Computed values

Compound	System	Method	Remark	ΔE_ads, reactive, from the gas phase (exothermic < 0) [eV]
Si2H6 adsorbed on dried amorphous SiO2, with strained, exposed Si and 1.4 free OH per nm²	coverage 0.69 per nm², reacted: split into Si2H5 (on O) and H (on Si), 1 Si-H bond opened	r2SCAN+rVV10	this method missed its lab check; one small patch, and a learned potential made the glass; the surface is metastable, as it has a lower form; other products may be lower	-2.80
MeCHO adsorbed on Si(100)-(2×1), with one Cl on each dimer atom	coverage 0.85 per nm², reacted: its O on 1 Si, 1 of its C on 1 Si, inserted into a surface bond, and in the surface 1 Si-Si bond opened	r2SCAN+rVV10	not checked against measurements; other products may be lower	-1.10
amorphous HfO2 bearing 6.7 OH per nm², with adsorbed CF2	coverage 0.84 per nm², reacted: CHF2 (with H from the surface, on Hf and O)	r2SCAN+rVV10	not checked against measurements; one small patch, and a learned potential made the glass; other products may be lower	-3.08